Calculated properties

- Cu3TaS3Te (R3m, no. 160), Mn_Cu, 1 of 12 replaced: r2SCAN+rVV10 calculated widest gap near the Fermi level 0.613 eV, calculated gap between filled and empty levels 0.613 eV
- CaLa5Au6 (C2/m), neutral Au vacancy (next to 6 Au, 2 Ca and 6 La), 24-atom cell, from the pure elements: AM05 (remark: doubtful: it includes the strain energy of another functional's geometry) formation energy 1.91 eV
- Mg2RhAl3 (P63/mmc): GGA-PBEsol elastic constant C33 190.0 GPa, elastic constant C44 53.43 GPa, Poisson's ratio (Hill average) 0.277, longitudinal speed of sound in a polycrystal 6.499 km/s, transverse speed of sound in a polycrystal 3.610 km/s, elastic Debye temperature 468.9 K
- CuHgO2 (C2/m), (010) surface, 6.0 Å film: GGA-PBEsol electron affinity 4.85 eV
- KSrBr3 (Cmcm), (110) surface, 12.6 Å film: HSE06 hybrid DFT ionization energy 7.20 eV
- YAl6 (P4/nbm, no. 125), Y_Al⁰ (5-fold site), cell size N_atoms = 28: GGA-PBEsol density of states within about 0.4 eV of the Fermi level 0.394 states/eV per atom
- Mo2V3Co (R-3m, no. 166): AM05 formation energy -0.01 eV/atom
- Li2Cu2TeO6 (C2/m, no. 12), Na_Li, 1 of 8 replaced: BEEF-vdW (remark: doubtful: it includes the strain energy of another functional's geometry) substitution energy 0.55 eV
- Mg5Pb3S4Se2Te2 (I4mm, no. 107): r2SCAN meta-GGA (remark: doubtful: the cell and its end members may not have kept one structure) energy of mixing from Pb4S2SeTe and Mg4S2SeTe in the P4mm structure 128.5 meV/atom
- SrPd2Ga3 (P6/mmm, no. 191), Zr_Sr, doped with 16.7% zirconium: r2SCAN meta-GGA lattice constant a 5.468 Å, lattice constant c 4.210 Å, mean distance from the doped site to its 18 nearest neighbours 3.286 Å, change in volume per atom -2.367 %
- Li4SSe (P4/mmm), Cl substituting for S, 1 in 4: DFT-LDA (remark: doubtful: it includes the strain energy of another functional's geometry) substitution energy 1.28 eV
- Cd4Hg4Se2TeS5 (Cm, no. 8): SevenNet-0+D3(BJ) (machine-learned potential) formation energy -0.39 eV/atom